First-principles data

1. WFeN₂ (space group P6₃/mmc): r2SCAN + SOC Fe orbital magnetic moment (spin quantization axis along c) 0.087 Bohr magnetons, Fe orbital magnetic moment (spin quantization axis along a) 0.054 Bohr magnetons
2. Cs2KGdAt6 (space group Fm-3m): r2SCAN + SOC Gd orbital magnetic moment (spin quantization axis along a) 0.059 Bohr magnetons